First-principles data

Ge(001)-(2×1):Cl, neutral Pb atom on Ge's site, cell cross-section 1.28 nm² parallel to the surface by r2SCAN+rVV10 (remark: this method missed its lab check) => energy change on moving the atom from the ninth to the sixth layer -0.01 eV
CH3F(ads) → CH3(ads) + F(ads) on Al-terminated Ni2Al3(10-11) by harmonic transition-state theory on r2SCAN+rVV10//rev-vdW-DF2 (remark: the same calculation in rev-vdW-DF2 missed its lab check on barriers; a structure isn't fully relaxed) => log10 of the forward rate constant in s⁻¹ at 200 °C 10.5, log10 of the forward rate constant in s⁻¹ at 300 °C 11.0, log10 of the forward rate constant in s⁻¹ at 400 °C 11.4, log10 of the reverse rate constant in s⁻¹ at 300 °C, per site at unit coverages -16.9, log10 of the reactive sticking probability at 300 °C -0.3
beta-Ga2O3 (010) (clean surface), surface Ga atom (bonded to 3 O, and to O of the adsorbate; 0.1 Å below the adsorbate-free surface's top heavy atom; Ga-O 1.81 to 1.87 Å, Ga-adsorbate O 1.89 Å) beside reacted HCOOH (split into CHO2 (on Ga) and H (on O)), surface concentration Γ = 0.73 nm⁻² by HSE06 ΔSCF on r2SCAN+rVV10 geometries (remark: its lab check passed, but had no case like this; the surface is metastable, as it has a lower form; other products may be lower) => XPS chemical shift of Ga 2p3/2 from the substrate component 0.84 eV
cubic AlRu (Pm-3m, no. 221), vacancy-assisted Sb migration, on the Al sublattice, in a pair with one Al vacancy by r²SCAN (remark: this method missed its lab check; a structure wasn't relaxed in its final electronic state; the vacancy wasn't relaxed in its final electronic state) => extrinsic diffusion activation energy (fixed vacancy concentration) 3.33 eV
cubic AlCo (Pm-3m, no. 221), one-dimensional strain normal to (100), laterally clamped by r²SCAN => small-strain constrained modulus 348 GPa
hydroxylated α-Al2O3(0001) surface with 15.3 bridging OH groups per nm², band of the O-H stretch of weakly hydrogen-bonded OH bonded to two Al (the lower in wavenumber of 2 such; one mode per cell) at the reacting site before the step O-SiMe3* + AlMe3 → O-AlMe2* + SiMe4 (earlier: SiMe3(NMe2) binds at O-H and loses NMe2 as HNMe2), cell covering 1.4 square nanometres by r2SCAN+rVV10 (remark: not checked against measurements) => infrared intensity per cell for polarization perpendicular to the surface 14 km/mol
gas-phase reaction Al(CH3)2Cl + HBr → Al(CH3)BrCl + CH4 by transition-state theory with Eckart tunneling on PBE0-D3(BJ)//ωB97X-D3(BJ) (remark: the same calculation in ωB97M-V missed its lab check on rates) => log10 of the high-pressure-limit rate constant (cm³ molecule⁻¹ s⁻¹) at 100 °C -12.8, log10 of the high-pressure-limit rate constant (cm³ molecule⁻¹ s⁻¹) at 200 °C -12.8, log10 of the high-pressure-limit rate constant (cm³ molecule⁻¹ s⁻¹) at 300 °C -12.8, log10 of the high-pressure-limit rate constant (cm³ molecule⁻¹ s⁻¹) at 400 °C -12.8
amorphous oxide of Ga and Zn in the atomic ratio 1:2, Zn atom (bonded to 3 O; to 4 O without the defect; 2.74 Å from the defect) at an O vacancy (charge +2; the missing O was bonded to 1 Ga and 3 Zn; nearest metals Zn at 2.5 Å, Zn at 2.7 Å, Zn at 2.8 Å, Zn at 2.9 Å and Ga at 3.0 Å) by LAK on r2SCAN geometries (remark: such values missed their lab check; a learned potential made the glass; includes a lasting rearrangement of the glass; the sign means little, as η is near 1) => ⁶⁷Zn quadrupole coupling C_Q (eQV_zz/h) 50.3 MHz
zincblende BN, C_B–O_N center, charge -1, spin 1/2, about Cs symmetry, nucleus: B with 4 N at 1.55 to 1.61 Å, 2.6 Å from the atom with the most spin, mean of 2 alike by r2SCAN on HSE06 geometries (remark: in a test radical the isotropic part was over 25% off the all-electron value) => isotropic component of the boron-11 hyperfine interaction 22.2 MHz, dipolar hyperfine coupling T of ¹¹B (A∥ = a_iso + 2T) 2.27 MHz
the aqueous cleavage of the Sc-N bond of Sc(OH)2(H2O)-NHSc(OH)2(H2O) (a cluster model of ScN) by HCl, 3 further explicit waters, etchant at 1 mol/L, its parts already together, a path on which the metal first binds the new group by PBE0-D3(BJ)/SMD//B3LYP-D4 (remark: this method missed its lab check; the change with temperature is unreliable; the metal has fewer neighbors than in many solids, so may react far more easily than its film; the metal may hold too few waters; ωB97M-V's barriers on metals are below measured ones; forms with a further bridge, which can be much lower, were left out) => decadic logarithm of the Eyring–Polanyi rate per bond in s⁻¹ at 80 °C with the pre-formed etchant complex at 1 mol dm⁻³ 3.4
monoclinic HfO2 (P21/c, no. 14), Ca_Hf–Si_Hf center, net charge -2 e by r²SCAN => Bader charge of one O atom 4.2 Å from the defect center -1.31 e, Bader charge of one Hf atom 4.5 Å from the defect center 2.64 e
a-ZrO2, reaction Zr-O + H2S → Zr-SH + H-O of one molecule with one Zr-O bond, lowest located in a site search for this bond type by PBE0-D3(BJ) on r2SCAN+rVV10 geometries (remark: barely checked against measurements; a learned potential made the glass; probably about 0.2 eV too low, to judge by coupled cluster on molecules; the search is unsure in glasses with a metal; the molecule may have easier ways to react; the attacked bond doesn't fully break) => transition state energy E_TS (referenced to the free gas and pristine glass) 0.91 eV